- NiRhZnAl in F-43m: DFT-r2SCAN formation energy -0.64 eV/atom
- Ca₂Rh₂B in C2/c: DFT-r2SCAN permittivity at 633 nm (ε1) 0.78, permittivity at 633 nm (ε2) 18
- ZnTiSn(PO₄)₃ in R3c: r²SCAN+U quadrupole coupling size (Ti) 54.7 MHz, highest NQR line (Ti) 11.7 MHz, field gradient Vzz (Sn) 0.64 ×10²¹ V/m², field gradient's asymmetry (Sn) 0.00, field gradient Vzz (P) 1.87 ×10²¹ V/m², field gradient's asymmetry (P) 0.74
- Fe₃Rh₃Pt₂ in Pmmm: DFT-r2SCAN plasma frequency 4.10 eV, rms Fermi velocity 3.75 ×10⁵ m/s, resistivity times mean free path 12.2 ×10⁻¹⁶ Ω m², lowest plasma frequency 3.86 eV, highest plasma frequency 4.26 eV, resistivity times mean free path along best axis 11.9 ×10⁻¹⁶ Ω m²
- Sc₃Ni₂Zn₄ in C2/m: DFT-r2SCAN field gradient Vzz (Ni) 4.93 ×10²¹ V/m², field gradient's asymmetry (Ni) 0.33, quadrupole coupling size (Ni) 19.3 MHz, highest NQR line (Ni) 9.82 MHz
- NbMnB in Pmma: DFT-r2SCAN magnetic moment 0.37 μB/atom
- Y₇Ni₁₆ in I4̄2m: DFT-r2SCAN states at the Fermi level per eV per atom of its element (Y 4d) 0.42, states at the Fermi level per eV per atom of its element (Ni 3d) 0.79
- Rb₂LiGaBr₆ in Fm3̄m: r²SCAN+rVV10 nearest neighbours (Ga–Br) 2.54 Å, nearest neighbours (Li–Br) 2.70 Å, nearest neighbours (Rb–Br) 3.70 Å
- Mg₂IrAl in P6₃/mmc: DFT-r2SCAN shear modulus 45.3 GPa, Young's modulus 118 GPa, Poisson ratio 0.31, density 6.39 g/cm³, hydrostatic bulk modulus 99.3 GPa, universal anisotropy index 0.16
- CdIrCl₆ in C2: r²SCAN+rVV10 formation energy -0.95 eV/atom
- Li6Pu2O7 in P-1: DFT-r2SCAN hole mass (at 2° from b) 3.0 m_e
- Ba₃Y₂H₂O₅ in Imm2: r²SCAN shifted to the HSE06 gap onset of direct absorption at 1 per μm 5.14 eV, computed onset above band gap 0.34 eV, onset of direct absorption at 10 per μm 5.44 eV, direct absorption at 589 nm 0.00 per μm, efficiency of an ideal solar cell 0.5 μm thick by direct absorption 0.0 %
- ScHfAu in P4mm: DFT-r2SCAN magnetic moment 0.00 μB/atom
- K₂BeSnS₄ in I4̄: r²SCAN + spin-orbit coupling valence spin splitting 0.00 meV, conduction spin splitting 0.00 meV
- Ta₄NbSe₁₀ in R3m: r²SCAN+rVV10 volume 22.4 Å³/atom
- Zr3GeN in Cmcm: DFT-r2SCAN quadrupole coupling size (N) 0.587 MHz, highest NQR line (N) 0.583 MHz